the cesium sodium aluminum arsenide Cs2NaAlAs2 in Ibam, #72 was studied in r2SCAN+rVV10, where its calculated minimum direct band gap equals 1.97 eV.
Within r2SCAN+rVV10, TaNbTe6 in Pm is found to have a volume of 28 Å³ per atom.
AgSeS in Pmn21 was studied in anisotropic Eliashberg theory in PBEsol, where its Tc obtained by solving the anisotropic Eliashberg equations equals 1.7 K.
Be(N3)Cl in P-6, #174 was studied in r2SCAN, of the electrons alone, at long wavelengths, where its n_max − n_min equals 0.076 and its index of refraction equals 1.602.
Within PBE0, Rb2TeI2Cl4 in P-1, #2 is found to have a PBE0 band gap of 3.14 eV.
Within r2SCAN+rVV10, MgIn2S4 in Fd-3m (remark: without LO-TO splitting) is found to have an ω_max(Γ) of 359 cm⁻¹.
SiC in Amm2, #38 was studied in r2SCAN+rVV10, where its magnetic moment equals 0.0 μB per atom.
Within r²SCAN, Ba(N3)2 in P2_1/m, #11 is found to have an optical dielectric constant of 2.93, a lowest zone-center optical phonon frequency of 43 cm⁻¹, a highest Γ-point phonon frequency including LO–TO splitting of 2240 cm⁻¹ and an average frequency ω_avg of the polar lattice vibrations of 136 cm⁻¹.
Within r2SCAN+rVV10, KIO3 in Cc is found to have a modulus of rigidity (G) of 13.8 GPa and a Young's modulus of 36.3 GPa.
Within r²SCAN, SrLaNi4As2P2 in P4/mmm is found to have a mass per unit volume of 6.61 g cm⁻³, an E_hull (compound itself excluded from the hull) of 79 meV/atom, an E_coh of 4.58 eV atom⁻¹ and an electronic density of states at the Fermi level N(EF) of 0.55 per eV per atom.
Within r2SCAN+D4, the silver copper iodide AgCuI2 in P-4m2, #115 is found to have an electron DOS mass of 0.19 mₑ, a smallest splitting between the lowest and next conduction bands near the conduction band minimum of 1.84 eV, an electron effective mass in the lightest direction of 0.20 mₑ, an electron effective mass in the heaviest direction of 0.20 mₑ, a splitting between the lowest and next conduction bands at the conduction band minimum of 1.92 eV and a density of states effective mass of holes mdh of 1.84 mₑ.
Within r2SCAN+rVV10, the thallium fluoride TlF in P-43m, #215 is found to have a ΔHf of -1.9 eV atom⁻¹. When TlF (Pbcm) is measured, the formation enthalpy is -325 kJ/mol (298 K).
Within HSE, RbAl3Te5 in Cm is found to have a calculated energy gap of 1.7 eV.
Within r2SCAN+rVV10, CaBiS2I in C2/m is found to have a calculated energy gap of 1.9 eV.
K2Na(BF4)3 in P2_13, #198 was studied in r2SCAN+rVV10, where its ΔHf equals -3.2 eV atom⁻¹.
Within r²SCAN, B1 CsF is found to have a mass per unit volume of 4.65 g cm⁻³, an E_hull (compound itself excluded from the hull) of -352 meV/atom and an E_coh of 3.64 eV atom⁻¹. In experiments on it, the density is 4.5 g/cm³ (B1) and the cohesive energy is 169 kcal/mol (six-coordinate structure).